Simulation summary

r2SCAN+U predicts that Fr2CrCl5·4H2O (#15) has an electrons per atom (filled shells, Cl 3p) of 5.7 and a band centre from the valence band top (filled shells, Cl 3p) of -0.89 eV.
r²SCAN gives itsiite (CaBa2Si4B2O14) an electrons per atom (filled shells, O 2p) of 5.2 and a band centre from the valence band top (filled shells, O 2p) of -2.57 eV.
r²SCAN predicts that BaRhPdSn2 (I-4m2) has an electrons per atom (filled shells, Ba 5p) of 6.0, a band centre from the Fermi level (filled shells, Ba 5p) of -13.71 eV, an electrons per atom (filled shells, Rh 4d) of 8.6, a band centre from the Fermi level (filled shells, Rh 4d) of -2.16 eV, an electrons per atom (filled shells, Pd 4d) of 9.4 and a band centre from the Fermi level (filled shells, Pd 4d) of -3.30 eV.
r²SCAN gives Al8Ga3 (#12) an electrons per atom (filled shells, Ga 4s) of 1.1, a band centre from the Fermi level (filled shells, Ga 4s) of -5.75 eV, an electrons per atom (filled shells, Ga 4p) of 2.1, a band centre from the Fermi level (filled shells, Ga 4p) of -4.48 eV, an electrons per atom (filled shells, Al 3p) of 2.0 and a band centre from the Fermi level (filled shells, Al 3p) of -4.68 eV.
r²SCAN gives Al2IrRhFe2Ti2 (#115) an electrons per atom (filled shells, Ti 3d) of 2.8, a band centre from the valence band top (filled shells, Ti 3d) of -2.68 eV, an electrons per atom (filled shells, Fe 3d) of 7.0, a band centre from the valence band top (filled shells, Fe 3d) of -1.52 eV, an electrons per atom (filled shells, Rh 4d) of 8.3 and a band centre from the valence band top (filled shells, Rh 4d) of -3.62 eV.
r²SCAN predicts that Al2WTi5 (#139) has an electrons per atom (filled shells, Ti 3d) of 2.9, a band centre from the Fermi level (filled shells, Ti 3d) of -1.36 eV, an electrons per atom (filled shells, W 5d) of 5.2, a band centre from the Fermi level (filled shells, W 5d) of -1.65 eV, an electrons per atom (filled shells, Al 3p) of 2.5 and a band centre from the Fermi level (filled shells, Al 3p) of -2.51 eV.
r2SCAN+rVV10 predicts that C10H10N8 (#14) has an electrons per atom (filled shells, C 2p) of 2.3, a band centre from the valence band top (filled shells, C 2p) of -5.91 eV, an electrons per atom (filled shells, H 1s) of 0.6, a band centre from the valence band top (filled shells, H 1s) of -7.04 eV, an electrons per atom (filled shells, N 2p) of 3.5 and a band centre from the valence band top (filled shells, N 2p) of -4.74 eV.
r2SCAN+U predicts that Mg14CrVO16 (P4/mmm) has an electrons per atom (filled shells, Cr 3d) of 4.5, a band centre from the valence band top (filled shells, Cr 3d) of -2.79 eV, an electrons per atom (filled shells, V 3d) of 3.6, a band centre from the valence band top (filled shells, V 3d) of -1.68 eV, an electrons per atom (filled shells, O 2p) of 5.5 and a band centre from the valence band top (filled shells, O 2p) of -5.61 eV.
r²SCAN gives Pt6ZrMg (#123) an electrons per atom (filled shells, Zr 4d) of 3.0, a band centre from the Fermi level (filled shells, Zr 4d) of -3.60 eV, an electrons per atom (filled shells, Pt 5d) of 9.0 and a band centre from the Fermi level (filled shells, Pt 5d) of -3.40 eV.
r2SCAN+rVV10 gives Bi2AlCs3 (#72) an electrons per atom (filled shells, Cs 5p) of 6.0, a band centre from the valence band top (filled shells, Cs 5p) of -9.92 eV, an electrons per atom (filled shells, Al 3p) of 1.9, an electrons per atom (filled shells, Bi 6s) of 1.7, a band centre from the valence band top (filled shells, Bi 6s) of -10.01 eV and an electrons per atom (filled shells, Bi 6p) of 4.2.
r2SCAN+rVV10 gives SnRuSb6 (#12) an electrons per atom (filled shells, Sb 5s) of 1.7, a band centre from the Fermi level (filled shells, Sb 5s) of -9.53 eV, an electrons per atom (filled shells, Sb 5p) of 3.2 and a band centre from the Fermi level (filled shells, Sb 5p) of -3.25 eV.
r²SCAN predicts that Pd5Mg2As (#55) has an electrons per atom (filled shells, Pd 4d) of 9.4, a band centre from the Fermi level (filled shells, Pd 4d) of -3.29 eV, an electrons per atom (filled shells, As 4s) of 1.7, a band centre from the Fermi level (filled shells, As 4s) of -12.12 eV, an electrons per atom (filled shells, As 4p) of 3.7 and a band centre from the Fermi level (filled shells, As 4p) of -4.88 eV.
r²SCAN predicts that Fe2WV3 (#65) has an electrons per atom (filled shells, V 3d) of 3.9, a band centre from the Fermi level (filled shells, V 3d) of -2.12 eV, an electrons per atom (filled shells, W 5d) of 5.2, a band centre from the Fermi level (filled shells, W 5d) of -2.54 eV, an electrons per atom (filled shells, Fe 3d) of 6.7 and a band centre from the Fermi level (filled shells, Fe 3d) of -2.89 eV.
r2SCAN+rVV10 predicts that In3Ba12O4 (#204) has an electrons per atom (filled shells, O 2p) of 5.3 and a band centre from the Fermi level (filled shells, O 2p) of -3.78 eV.
r²SCAN gives AlRuLa2 (#8) an electrons per atom (filled shells, Al 3p) of 1.9 and a band centre from the Fermi level (filled shells, Al 3p) of -2.13 eV.
r²SCAN predicts that La2CaSiN (#123) has an electrons per atom (filled shells, La 5d) of 2.0, a band centre from the Fermi level (filled shells, La 5d) of -2.36 eV, an electrons per atom (filled shells, La 4f) of 0.2, a band centre from the Fermi level (filled shells, La 4f) of -2.30 eV, an electrons per atom (filled shells, Si 3p) of 3.3 and a band centre from the Fermi level (filled shells, Si 3p) of -1.97 eV.